Ge2SeS (Pmc21); r2SCAN meta-GGA; Fröhlich-model mass m* of valence-band holes: 1.3 m0; Frohlich mass (electron): 0.45 m0
alpha-TaO(PO₄); r2SCAN meta-GGA; one-dimensional rms displacement of Ta atoms at 298 K: 0.054 Å; one-dimensional rms displacement of P atoms at 298 K: 0.062 Å; one-dimensional rms displacement of O atoms at 298 K: 0.090 Å
LaPtAuGa2 (P4/nmm); PBEsol with spin–orbit coupling; transition temperature T_c calculated with μ* set to 0.10: 3.1 K; transition temperature T_c calculated with μ* set to 0.16: 1.7 K
Ti₃O₅ (C2/m, monoclinic), for T = 600 K; r²SCAN+U; single-grain lattice thermal conductivity κ_l (a axis, 100 nm grain): 2.9 W m-1 K-1; b-axis lattice thermal conductivity of a single 100 nm grain: 5.9 W m-1 K-1; grain-interior phonon thermal conductivity parallel to c at 100 nm grain size: 2.8 W m-1 K-1
CdSiAsP (I212121); r2SCAN meta-GGA; elastic stiffness constant C11: 114 GPa; elastic stiffness constant C12: 53.7 GPa; elastic stiffness constant C13: 60.5 GPa; elastic stiffness constant C22: 116 GPa; elastic stiffness constant C23: 60.8 GPa; elastic stiffness constant C33: 98.4 GPa
Sr₈CaP₆ (R-3, rhombohedral), hole transport; HSE06 with spin–orbit coupling; Seebeck coefficient S at T = 900 K and doping concentration 1e+18 cm⁻³: 596 uV/K; Seebeck coefficient S at T = 900 K and doping concentration 1e+19 cm⁻³: 401 uV/K; Seebeck coefficient S at T = 900 K and doping concentration 1e+20 cm⁻³: 211 uV/K; Seebeck coefficient S at T = 900 K and doping concentration 1e+21 cm⁻³: 65 uV/K
ZnGaAlTe₃Se (P1, triclinic); r2SCAN meta-GGA; n for E ∥ (θ = 65° from z, φ = −49° from x): 2.731; n for E ∥ (θ = 89° from z, φ = 41° from x): 2.804; n for E ∥ (θ = 25° from z, φ = 134° from x): 2.810
Sr₂FeO₃Br (P4/nmm, tetragonal); r²SCAN+U+rVV10 and HSE06; centre of the most intense infrared absorption band: 309 cm-1; I_IR of the strongest band: 1877 km/mol; summed IR intensity ΣI_IR: 4475 km/mol; frequency of the highest polar LO mode: 693 cm-1
SrPtGe (P2₁3, cubic); r²SCAN with spin–orbit coupling (remark: The undoped crystal's own electrons and holes change the coefficient by 10 μV/K or more up to 10²¹ per cm³ at 300 K, up to 10²¹ at 600 K and up to 10²¹ at 900 K, and the second set's often at heavier doping and lower temperature too. Those values hang on the overlap, and on giving electrons and holes the same relaxation time. HSE06 gives these bands no gap); Seebeck coefficient S of the undoped material at 300 K: 7 uV/K; Seebeck coefficient S of the undoped material at 600 K: 14 uV/K; Seebeck coefficient S of the undoped material at 900 K: 21 uV/K
CrMoO3 (R-3), at 300 K; r²SCAN+U; median mean free path of heat-carrying phonons: 150 nm; thermal-conductivity-weighted median phonon group velocity: 3.8 km s⁻¹; median relaxation time τ of the heat carriers: 32 ps
Nb₃Si₂ (P4/mbm, tetragonal); r2SCAN meta-GGA; mean linear thermal expansivity at 1000 K: 7.4 ppm/°C; mean linear thermal expansivity at 1300 K: 7.5 ppm/°C
Mo₅B₂P (I4/mcm, tetragonal); r2SCAN meta-GGA; maximum phonon energy: 75 meV
half-Heusler VCoSn, hole transport; r²SCAN with spin–orbit coupling (remark: The undoped crystal's own electrons and holes change the coefficient by 10 μV/K or more up to 10¹⁸ per cm³ at 600 K and up to 10¹⁹ at 900 K, and the second set's often at heavier doping and lower temperature too. Those values hang on the gap, and on giving electrons and holes the same relaxation time); maximum PF/τ at 300 K: 53 ×10¹⁰ W/(m K² s); maximum PF/τ at 600 K: 110 ×10¹⁰ W/(m K² s); maximum PF/τ at 900 K: 130 ×10¹⁰ W/(m K² s)
EuIrP (P213); r2SCAN meta-GGA; total DOS at the Fermi energy calculated with SOC: 1.07 per eV per atom
BaHo₂PdO₅ (P4/mbm, tetragonal); r2SCAN meta-GGA; electronic contribution to the dielectric constant: 5.09; ionic dielectric constant: 17.7; index of refraction: 2.26; optical birefringence: 0.137; reflectance R (hν < E_g): 0.149; optical polarizability: 16.9 Å³ per formula unit
MgPdAu₂ (P4/mmm, tetragonal); PBEsol with spin–orbit coupling; phonon energy at 50% accumulation of the 77 K electrical resistivity: 10 meV